- rhombohedral MnB4O7 in No. 148: r2SCAN+U volumetric mass density 3.07 g/cm^3
- orthorhombic Bi2Hg2PdMg in No. 22: DFT (PBE) volumetric mass density 10.76 g/cm^3, formation energy with respect to competing phases 86 meV/atom, cohesive energy 1.92 eV atom⁻¹, N(EF) 0.43 per eV per atom